Simulation summary

[RPBE//r²SCAN+rVV10] clean Si(001)-(2×1) under −1.5% biaxial strain, reaction SiHCl3(g) → SiHCl2* + Cl* (dissociative adsorption; the two halves go to the two atoms of one dimer) at whichever two nearby dimer atoms give the lowest path (bare Si and bare Si), 2.29 nm² supercell (remark: r2SCAN+rVV10 missed its lab check on barriers): Ea from the adsorbed state = 0.25 eV, ETS − E(separated reactants) = 0.41 eV, ΔE‡_rev = 1.88 eV, energetic span of the reaction path (largest rise from any state to a later one) = 0.41 eV
[r²SCAN+rVV10] (101) surface of α-cristobalite SiO2 with a single-silanol density of 4.9 nm⁻², etch step (*O)3SiCl + HF(g) → (*O)2SiClF + *OH (HF breaking the Si-O back bond), cell area 1.63 nm² (remark: this method missed its lab check on barriers): Ea (from the adsorbed state) = 1.58 eV, energy of the transition state with respect to the infinitely separated reactants = 0.92 eV, backward activation energy Ea,b = 0.40 eV
[optB88-vdW//r²SCAN+rVV10] amorphous Si3N4, surface groups: 4.3 NH2/nm² + 4.3 NH/nm², reaction C6H5S* + H* → PhSH at a full inhibitor layer of benzenethiol (bound by PhSH + NH2* → C6H5S* + NH3; 3.4 per nm²), surface cell area 1.16 nm² (remark: r2SCAN+rVV10 missed its lab check on layers' densities and losses; from a constrained structure, not a true saddle; its edge-sharing tetrahedra may be unusually reactive; one patch of a glass that a learned potential made; the slab has a lower form): reaction barrier = 2.68 eV
[r²SCAN+rVV10] W(110) surface, no adsorbates or surface termination groups, reaction TaCl5 → TaCl4* + Cl* (dissociative adsorption), 1.13 nm² supercell (remark: this method missed its lab check on barriers; no saddle was found): Ea (relative to the path's starting point) = 0.00 eV
[optB88-vdW//r²SCAN+rVV10] bare NiSi(010) slab cut from the Pnma cell with b as its shortest edge, reaction aniline → NHPh* + H* (by N-H scission), surface cell area 1.13 nm² (remark: r2SCAN+rVV10 missed its lab check on barriers; the slab has a lower form): activation barrier relative to the adsorbed state = 0.94 eV, energy of the transition state with respect to the separated reactants = -0.88 eV
[rev-vdW-DF2//r²SCAN+rVV10] Si0.5Ge0.5(100)-(2×1), with one H on each dimer atom, reaction Si-H* + TiCl4 → Si-TiCl3* + HCl (ligand exchange on a hydrogen-ended surface), 1.22 nm² cell (remark: not checked against measurements; one random arrangement of the alloy): Ea from the adsorbed state = 1.47 eV, ETS − E(separated reactants) = 1.13 eV, Eb,rev referenced to the adsorbed products = 0.25 eV, energetic span of the reaction path, desorption included (largest rise from any state to a later one) = 1.47 eV
[RPBE//r²SCAN+rVV10] bare (0001) face of ruthenium, reaction C4H7O* + H2O → butanal + OH* at a full inhibitor layer of butanal (bound by butanal → C4H7O* + ½ H2; 3.8 per nm²), surface cell area 1.57 nm² (remark: r2SCAN+rVV10 missed its lab check on layers' densities and losses; includes a rearrangement of the surface): activation barrier relative to the adsorbed state = 0.61 eV
[optB88-vdW//r²SCAN+rVV10] bare (110) face of molybdenum, reaction MoCl5 → MoCl4* + Cl* at a full inhibitor layer of butylphosphonic acid (bound by BuPO3H2 → PC4H10O3* + ½ H2; 5.9 per nm²), less one molecule per cell,, surface cell area 1.54 nm² (remark: not checked against measurements; an unconfirmed saddle; the adsorbed precursor is ionized, so this holds only at about one per cell; the inhibitors move aside, over an unknown barrier; the reference layer relaxed to a lower form): activation barrier relative to the adsorbed state = 1.38 eV